Q: What does DFT (LDA) give for tetragonal PF4I [P4/nmm]?
A: The energy of formation is -1.94 eV/atom.

Q: What does PBE+D3(BJ) give for trigonal Bi3Te2Se [P-3m1]?
A: The energy of formation is -0.23 eV/atom.

Task: estimate the DFT-PBEsol result for hexagonal NiIn3 [P63/mmc].
Answer: energy of formation 0.11 eV/atom

Task: estimate the MACE-MPA-0 (machine-learned potential) result for Zn3InGaO6 [R3m].
Answer: energy of formation -1.71 eV/atom

Q: What does DFT-PBE give for hexagonal Pt6Ge2Si [P-6]?
A: The energy of formation is -0.43 eV/atom.

Task: estimate the PBE+U result for Co2Sb2O7 pyrochlore.
Answer: energy of formation -1.58 eV/atom

Task: estimate the PET-OMat-S (machine-learned potential) result for ZrWN2 [R-3m].
Answer: energy of formation -0.86 eV/atom

Task: estimate the PET-OMat-S (machine-learned potential) result for monoclinic HfSi3C3Sn [Cm].
Answer: energy of formation 0.20 eV/atom

Task: estimate the DFT-PBE result for ZrTa5C6 [P-3m1] (remark: doubtful: it includes the strain energy of another functional's geometry).
Answer: energy of formation -0.72 eV/atom

Task: estimate the DFT-PBE result for monoclinic PbSnSTe [C2/m].
Answer: energy of formation -0.39 eV/atom

Q: What does r2SCAN+rVV10 give for tetragonal Zn2HfZrO6 [P4/mmm] (remark: doubtful: it includes the strain energy of another functional's geometry)?
A: The energy of formation is -2.13 eV/atom.

Q: What does DFT-PBEsol give for monoclinic La3ScO6 [Pm] (remark: doubtful: it relaxed to a cell whose proportions differ from the given one's by over 8%)?
A: The energy of formation is -3.52 eV/atom.